First-principles data

When Mg randomly substituted for Ir in cubic iridium in No. 225 (defect-to-lattice-site ratio 5.8:100) is calculated with DFT (PBEsol), the typical nearest-neighbor distance d(Mg–Mg) is 3.45 Å, the typical nearest-neighbor distance from Mg to Ir is 2.70 Å and the typical nearest-neighbor distance d(Ir–Ir) is 2.69 Å.